DFT results

HSE predicts that BiIr2AsS2 (No. 4) has a Debye temperature from elastic constants of 376.8 K.